Calculated properties

WCl<sub>2</sub>(ads) → WCl(ads) + Cl(ads) on the W(110) surface | rev-vdW-DF2 | W–Cl distance in the transition state, breaking bond 3.09 Å | abs(ν<sub>imag</sub>) at the TS, rigid slab 129 cm⁻¹ | total net Bader charge of the adsorbed species in the TS geometry -0.88 e | zero-point energy correction to the forward activation energy -0.02 eV